According to r2SCAN+rVV10, the reaction O-H* + HfCp2Cl2 → O-Hf(C5H5)2Cl* + HCl (HfCp2Cl2 = dichlorobis(cyclopentadienyl)hafnium) at a full inhibitor layer of (dimethylamino)trimethylsilane (bound by SiMe3(NMe2) + H* → SiC3H9* + C2H7N; 2.8 per nm²) on amorphous SiO$_2$ with 4.1 OH/nm² (lateral cell area: 1.45 nm²) (remark: one patch of a glass that a learned potential made; the slab has a lower form) has a Bader charge of the reacting O atom at the transition state of -1.49 e, a Bader charge of the reacting H atom at the transition state of 0.60 e, a Bader charge of the reacting Hf atom at the transition state of 2.29 e and a Bader charge of the reacting Cl atom at the transition state of -0.71 e.
At the r2SCAN+rVV10 level, the reaction [C5H7O2]* + Mo(MeCp)(CO)2(NO) → [C5H7O2]Mo(MeCp)(CO)(NO)* + CO (Mo(MeCp)(CO)2(NO) = dicarbonyl(methylcyclopentadienyl)(nitrosyl)molybdenum) at a full inhibitor layer of acetylacetone (enol) (bound by Hacac + OH* → C5H7O2* + H2O; 3.6 per nm²), less one molecule per cell, on amorphous Al$_2$O$_3$ with 7.2 OH/nm² (lateral cell area: 1.11 nm²) (remark: an unconfirmed saddle; one patch of a glass that a learned potential made; the slab has a lower form) shows a Bader charge of the reacting O atom at the transition state of -1.23 e, a Bader charge of the reacting Mo atom at the transition state of 1.55 e and a Bader charge of the reacting C atom at the transition state of 1.14 e.